Q: What does MACE-MPA-0 (machine-learned potential) give for CaCdOS (space group Pmm2) (remark: doubtful: the cell and its end members may not have kept one structure)?
A: The alloy formation enthalpy from the Pmmn parent compounds Ca$_{2}$OS and Cd$_{2}$OS is -22.52 meV per atom.